DFT results

## AsP(11-20) (R3m), slab thickness = 5.4 Å
PBE+D3(BJ) results
remark: doubtful: it includes the strain energy of another functional's geometry
surface energy: 0.88 J/m²

## Cd2HgS2Te(11-20) (P3m1), slab thickness = 8.6 Å
LDA results
remark: doubtful: it includes the strain energy of another functional's geometry
surface energy: 0.33 J/m²

## hcp Ru(10-10) (P63/mmc), slab thickness = 9.3 Å
LDA results
surface energy: 3.60 J/m²

## orthorhombic CrO3Y(100), slab thickness = 11.2 Å
r²SCAN results
remark: not the ground state; doubtful: it includes the strain energy of another functional's geometry
surface energy: 1.72 J/m²

## anatase-type O2Zr(110) (I41/amd), slab thickness = 4.2 Å
GGA-PBE results
remark: doubtful: it includes the strain energy of another functional's geometry
surface energy: 1.66 J/m²
expt.: O2Zr (monoclinic, P21/c): mean surface energy 2.9 J/m² (surface enthalpy, hydrated surface, averaged over facets, calorimetry on nanoparticles)

## stishovite (O2Si), (100) surface plane, slab thickness = 8.4 Å
GGA-PBEsol results
surface energy: 1.31 J/m²
expt.: O2Si (amorphous): mean surface energy 0.27 J/m² (surface enthalpy)

## MgO(110) (Fm-3m), slab thickness = 4.5 Å
RPBE+D3 results
remark: doubtful: it includes the strain energy of another functional's geometry
surface energy: 2.88 J/m²
expt.: MgO (Fm-3m): mean surface energy 1.2 J/m² (298 K)

## Bi2O2Se(101) (I4/mmm), slab thickness = 11.1 Å
GGA-PBEsol results
surface energy: 0.51 J/m²